compound, space group, method, remark, formation energy [eV atom⁻¹]
InAlPSb, Cm, r²SCAN, -, -0.30
CsIF, I4/mmm, GGA-PBEsol, -, -1.90
Nb2WSi2, P4/mbm, HSE, -, -0.58
Ti2V2CN3, R-3m, HSE, doubtful: it includes the strain energy of another functional's geometry, -1.22
BeAg2Cl4, I-42m, GGA-PBEsol, -, -0.87
LaPd4AlIn, I-4m2, LDA, doubtful: it includes the strain energy of another functional's geometry, -0.74
MgPb4Se5, C2/m, PET-OMAD-S (machine-learned potential), -, -0.66
YAg2GaAl, P4/nmm, r²SCAN, -, -0.38
ZrTaCoNi3, R3m, WC, doubtful: it includes the strain energy of another functional's geometry, -0.31
SrPd2P4, I4/mmm, OFR2, -, -0.65
Ti2NiAu, P4mm, SevenNet-0 (machine-learned potential), -, -0.40
Pt10CdSbSi2, I4/mmm, rev-vdW-DF2, doubtful: it includes the strain energy of another functional's geometry, -0.43
HgPb3Te4, Pm-3m, LDA, -, -0.29
Ti2Si, I4/mcm, GGA-PBEsol, -, -0.73
Y3CuAg2Al3, P-62m, LDA, doubtful: it includes the strain energy of another functional's geometry, -0.48
HfZrTi6N8, Fmmm, LAK, doubtful: it includes the strain energy of another functional's geometry, -1.79
Sc5Sb2As2S, Imm2, r²SCAN, -, -1.47
K3InBr4, I4/mmm, r2SCAN+rVV10, -, -1.81
Zr3TiFe2As3, Amm2, HSE, -, -0.92
NbTi2Te6, C2/m, rev-vdW-DF2, -, -0.60
MgHgZn2Se4, I-4, HSE, -, -0.86
MgBeHg8S4Se6, C2, r²SCAN, doubtful, -0.40
Sr3Ca3V4O14, Cmmm, BEEF-vdW, doubtful: it includes the strain energy of another functional's geometry, -2.81
Y3PSb2, I4/mmm, HSE, doubtful: it includes the strain energy of another functional's geometry, -1.49
Sn2Ge4Te3S3, Pm, LDA, doubtful: it includes the strain energy of another functional's geometry, -0.22
Sc2Te3, R-3, HSE, -, -1.47
Ti3Ga2O, P4_132, vdW-DF2, doubtful: it includes the strain energy of another functional's geometry, -1.08
NbCu2, P6/mmm, N12, doubtful: it includes the strain energy of another functional's geometry, 0.04
MoTaNbAlC3, Pm, GGA-PBEsol, -, -0.24
BeZn4S5, I-4m2, PET-OMAD-S (machine-learned potential), -, -0.87
Ca5MgTe4S2, C2/m, SevenNet-l3i5 (machine-learned potential), -, -1.63
VNiGe, Pnma, GGA-PBEsol, -, -0.40